Calculated properties

According to DFT (PBE), HfWO5 [Pmn21] (at 16 GPa) (remark: doubtful) has a hole mass (harmonic mean over directions) of 1.392 m_e.
At the r2SCANh level, Rb2SrCaBr6 [P21/c] shows a calculated smallest direct gap of 5.812 eV.
At the DFT (PBEsol) level, rhombohedral PbLi₈O₆ [R3̄] (+1.6% strain along [0001], no Poisson relaxation) shows a mean distance to the nearest neighbour of 1.937 Å, a shortest distance from O to its first shell of neighbours of 1.884 Å and a longest distance from O to its first shell of neighbours of 2.208 Å.
According to HSE06 hybrid DFT, orthorhombic SnHfO₄ [Cmmm] (ε_biax = +1% in the (001) plane) has a calculated smallest direct gap of 3.999 eV.
At the PBE+D3(BJ) level, trigonal AlGaPSb [P3m1] shows an energy of formation of -0.23 eV per atom.
At the HSE06@PBE level, monoclinic GeSn₂N₄ [Pm] shows a calculated band gap of 1.67 eV.
At the DFT (PBE) level, tetragonal Zn₅Se₄Te [I4̄m2] (ε_biax = +1% in the (100) plane) shows a calculated band gap of 0.78 eV.
According to r2SCAN meta-GGA, luzonite-type Ga₃InAs₄ has a calculated band gap of 0.56 eV. Experiment gives In0.25Ga0.75As (alloy, F-43m) a band gap of 1.18 eV (film, strained on GaAs, optical measurement).
According to RPBE, trigonal VTaCN [P31m] (uniaxial [112̄0] strain of +0.75%) has a density of states within about 0.4 eV of the Fermi level of 0.625 states/eV per atom.
According to PBE+D3(BJ), orthorhombic MoW₂NbSe₈ [Pmm2] (ε_biax = -0.75% in the (010) plane) has an energy relative to the unstrained cell of 1.679 meV/atom and a mean in-plane stress, positive in tension of -1.708 GPa.
According to DFT (PBEsol), fcc Mg has a density of 1.788 g/cm³ and a lattice constant a of 4.486 Å. In the lab, Mg (P63/mmc) shows a density of 1.74 g/cm³ (cast).
At the HSE06@PBE level, GeSiO4 [C2] (at 12 GPa) shows a calculated smallest direct gap of 6.192 eV.